DFT results

- Nb-doped 2H-WSe₂ (P63/mmc) with 2% of W sites substituted (3.2×10²⁰ cm⁻³), layered bulk crystal, periodic neutral dopants, pristine r2SCAN+rVV10 cell, no SOC: r2SCAN on r2SCAN+rVV10 geometries (remark: the same calculation in HSE06 missed its lab check) calculated change in the band gap (undoped host with as many holes in jellium) 0.005 eV
- gas-phase dissociative ionization e⁻ + Cu(acac)(CO) → Cu(CO) + acac⁺ (rearranged) + 2 e⁻, acac: acetylacetonato: ωB97M-V//ωB97X-D3(BJ) (remark: not checked against measurements) thermochemical threshold energy at 0 K 12.76 eV